When the etch step (*Si)(*SiH)2Si(OH) + H2O(g) + H2O(g) → (*SiH)2Si(OH)2 + *SiH + H2O(g) (H2O breaking the Si-Si back bond, with a second H2O as the proton's relay) on hydrogen-terminated silicon (110) with one Si-H bond per top-layer atom (1.25 nm² slab model) is calculated with rev-vdW-DF2//r2SCAN+rVV10 (remark: r2SCAN+rVV10 missed its lab check on barriers; a higher saddle may lie on the way), the activation barrier (from the adsorbed state) is 1.67 eV, the transition-state energy (relative to the separated reactants) is 0.89 eV and the reverse barrier (from the adsorbed products) is 1.77 eV.
We ran r2SCAN+rVV10 on the etch step (*O)2SiF2 + HCl(g) → (*O)SiClF2 + *OH (HCl breaking the Si-O back bond) on OH-terminated α-quartz SiO2(0001) (9.7 geminal silanols/nm²) (A = 1.44 nm² per surface cell) (remark: this method missed its lab check on barriers; a higher saddle may lie on the way; the saddle covers only a later part of the step) and found that its activation barrier (from the adsorbed state) is 1.66 eV and its transition-state energy (relative to the separated reactants) is 1.12 eV.